First-principles data

Fdd2 Au2O3(010) on Pnnm OsAs2(010) by r2SCAN+rVV10 => work of separation 2.67 J/m², shortest distance across 1.89 Å, interface dipole 1.05 eV
Fd-3m Co3O4(110) on P-4m2 Ga2AsP(100) [zincblende (110)] by r2SCAN+rVV10 => work of separation 1.58 J/m², shortest distance across 1.91 Å, interface dipole -0.0401 eV
Fm-3m Ag(100) on Im-3m Fe(100) by r2SCAN+rVV10 => work of separation 3.09 J/m², shortest distance across 2.75 Å, contact potential 0.483 eV
I-42m Cu2CdSnTe4(001) on P42/mnm TiO2(110) by r2SCAN+rVV10 => work of separation 0.432 J/m², shortest distance across 1.99 Å, interface dipole -0.482 eV
C2/c SrSiO3(11-1) on C2/m Ca3V2O8(100) by r2SCAN+rVV10 => work of separation 1.32 J/m², shortest distance across 2.23 Å, interface dipole -0.316 eV
InSiTe3 (0001) (P-31m) covered by SnF3 (111) (Fm-3m) by r2SCAN+rVV10 => work of separation 0.160 J/m², shortest distance across 3.11 Å, interface dipole 0.583 eV
F-43m ZnS(111)A on C2/c ZrMo2O8(20-1) by r2SCAN+rVV10 => work of separation 1.32 J/m², shortest distance across 1.86 Å, interface dipole -0.530 eV
Sb2Te3 (0001) (R-3m) covered by Au (111) (Fm-3m) by r2SCAN+rVV10 (remark: this method failed a lab check: work of separation) => work of separation 0.768 J/m²
Fm-3m Pt(111) on I41/a CaWO4(101) by r2SCAN+rVV10 (remark: this method failed a lab check: work of separation) => work of separation 0.798 J/m²
BaSe (100) (Fm-3m) covered by KNO3 (11-20) (R3m) by r2SCAN+rVV10 => work of separation 0.348 J/m², shortest distance across 2.75 Å, interface dipole -0.334 eV
Im-3m K(100) on Cmce Ba2PdF6(100) by r2SCAN+rVV10 (remark: this method failed a lab check: work of separation) => work of separation 2.39 J/m²
I41/amd Sn(100) on P4/nmm Ta2Se(001) by r2SCAN+rVV10 => work of separation 0.522 J/m², shortest distance across 3.31 Å, contact potential 0.465 eV
Fm-3m PbS(111) on P-3m1 CaCd2P2(0001) by r2SCAN+rVV10 => work of separation 0.606 J/m², shortest distance across 2.71 Å, interface dipole -0.428 eV
Si (111) (Fd-3m) covered by Ni2In3 (0001) (P-3m1) by r2SCAN+rVV10 (remark: this method failed a lab check: work of separation) => work of separation 2.30 J/m²
CdSe (11-20) (P63mc) covered by Zn3Mo2O9 (001) (P21/m) by r2SCAN+rVV10 => work of separation 0.700 J/m², shortest distance across 2.27 Å, interface dipole 1.38 eV
CaI2 (0001) (P-3m1) covered by Hf2S (0001) (P63/mmc) by r2SCAN+rVV10 (remark: this method failed a lab check: work of separation) => work of separation 0.306 J/m²
Au (111) (Fm-3m) covered by Nb5Te4 (110) (I4/m) by r2SCAN+rVV10 => work of separation 1.21 J/m², shortest distance across 2.73 Å, contact potential -1.38 eV
SnSe2 (0001) (P-3m1) covered by ZrRh3 (100) (Pm-3m) by r2SCAN+rVV10 (remark: this method failed a lab check: work of separation) => work of separation 3.05 J/m²
TiAl (101)/fluorite-type ThO2 (110) by r2SCAN+rVV10 (remark: this method failed a lab check: a work of adhesion's change between two substrates) => work of separation 1.26 J/m², work of adhesion (at most twice the metal's surface energy) 1.26 J/m², contact angle 113 degrees
two-layer Ta2PdSe6 slab by r2SCAN+rVV10 (remark: this method failed a lab check: work of separation) => work of separation 0.339 J/m²
P2O5 (100) (Pnma) covered by Ac (110) (Fm-3m) by r2SCAN+rVV10 (remark: this method failed a lab check: work of separation) => work of separation 3.39 J/m²
Mg2Si (110) (Fm-3m) covered by HgCdTe2 (001) (P-4m2) [zincblende (100)] by r2SCAN+rVV10 => work of separation 0.758 J/m², shortest distance across 2.64 Å, interface dipole 0.135 eV
Mo2GaC (0001) (P63/mmc) covered by Tc (0001) (P63/mmc) by r2SCAN+rVV10 => work of separation 5.42 J/m², shortest distance across 2.55 Å, contact potential 0.144 eV
Sr3GeO (100) (Pnma) covered by HfO2 (110) (Fm-3m) by r2SCAN+rVV10 => work of separation 1.22 J/m², shortest distance across 2.46 Å, interface dipole 0.182 eV
LiI (111) (Fm-3m) covered by MoSe2 (0001) (P63/mmc), fit 2 by r2SCAN+rVV10 => work of separation 0.297 J/m², shortest distance across 2.81 Å, interface dipole -0.0494 eV
SnTe (110) (Fm-3m) covered by Mo2N (101) (I41/amd) by r2SCAN+rVV10 (remark: this method failed a lab check: work of separation) => work of separation 2.79 J/m²
LiAlGe (110) (F-43m) covered by SrS (100) (Fm-3m), fit 2 by r2SCAN+rVV10 => work of separation 0.496 J/m², shortest distance across 2.44 Å, interface dipole -1.27 eV
Ru (0001) (P63/mmc) covered by PtSn2 (111) (Fm-3m) by r2SCAN+rVV10 => work of separation 2.70 J/m², shortest distance across 2.70 Å, contact potential -0.853 eV
two-layer GePSe slab by r2SCAN+rVV10 (remark: this method failed a lab check: work of separation) => work of separation 0.257 J/m²
Al2O3 (01-12) (R-3c) covered by Mg2SiO4 (010) (Pnma) by r2SCAN+rVV10 => work of separation 2.11 J/m², shortest distance across 1.81 Å, interface dipole -0.0524 eV
SrMg2N2 (0001) (P-3m1) covered by BiI3 (0001) (R-3) by r2SCAN+rVV10 => work of separation 0.356 J/m², shortest distance across 3.07 Å, interface dipole 0.576 eV
NiF2 (100) (P42/mnm) covered by SrS (100) (Fm-3m) by r2SCAN+rVV10 => work of separation 0.405 J/m², shortest distance across 2.52 Å, interface dipole -0.931 eV